compound	system	theory	density of states within about 0.4 eV of the Fermi level [states/eV per atom]
rock-salt ScSe	rhenium dopant on a scandium site, 12.5% Re	DFT (PBEsol)	0.519